1. WMo$_2$Si$_6$(001) [C222], 6.6 Å thick layer: PBE work function 4.22 eV
2. TiZn, thin (110)-oriented layer, thickness of about 9 Å, with substitution of the outermost Zn by Ni: PBEsol calculated band gap 0.00 eV
3. ScBN$_2$(001) [C2/m], 14.6 Å thick layer: PET-OMat-S (machine-learned potential) γ$_{surf}$ 0.46 J/m2
4. nickeline (NiAs) [P6$_3$/mmc], (10$\bar{1}$0) surface, 12.6 Å thick layer: LDA (remark: doubtful: it includes the strain energy of another functional's geometry) γ$_{surf}$ 1.10 J/m2
5. InGaNAs(11$\bar{2}$0) [R3m], 5.6 Å thick layer: PBE electron affinity (EA) 4.63 eV
6. PbGe(110) [F$\bar{4}$3m], 11.4 Å thick layer: WC work function 4.33 eV
7. cinnabar CdTe(10$\bar{1}$0) [P3$_1$21], 17.0 Å thick layer: MACE-MPA-0 (machine-learned potential) γ$_{surf}$ 0.34 J/m2
8. Zr$_2$N$_2$ClBr [R3m], 2D sheet, 2-layer stack: r²SCAN (remark: doubtful) electron affinity (EA) 5.05 eV